Compound; Symmetry; Method; Remark; ΔHf [eV atom⁻¹]
RuCaSrBaO6; F-43m, no. 216; OFR2; not the ground state; -2.29